Calculated properties

Calculations on GaN(0001) with 75% of the surface Ga atoms terminated by OH and 25% by H₂O, after adsorption of 5.7 HCl/nm² (1.05 nm² cell) with HSE06//r2SCAN+rVV10 (remark: a rebuilt layer, which a real surface needn't reach; the polar slab has an unscreened field; the starting surface has a lower form) yield a lowest unoccupied level of the slab's upper half (relative to vacuum) of -4.25 eV.
Calculations on a rearranged configuration of a-Si₃N₄ with surface NH₂ and NH after Br-for-NH₂ substitution at 0.9 nm⁻² (1.16 nm² cell) with r2SCAN+rVV10 (remark: one patch of a glass that a learned potential made; the starting surface has a lower form) yield a lowest unoccupied level of the slab's upper half (relative to vacuum) of -1.00 eV.